In2B [R-3m] by r2SCAN → magnetic moment 0.0 μB per atom
LiCN [Cmcm] by r2SCAN → magnetic moment 0.0 μB per atom
Hf3Eu3Sb4 [Pmma] by r2SCAN (remark: the magnetic order is undecided) → magnetic moment 0.0 μB per atom
MnO2H [Cc] by r²SCAN+U → magnetic moment 0.0 μB per atom
LaBaO2 [R-3m] by r²SCAN+rVV10 → magnetic moment 0.0 μB per atom
TaSnCu2Te5 [P-4] by r²SCAN+rVV10 → magnetic moment 0.0 μB per atom
Zr2Mo2Si [P-1] by r2SCAN → magnetic moment 0.0 μB per atom
InAuMgSe2 [Pccm] by r²SCAN+rVV10 → magnetic moment 0.0 μB per atom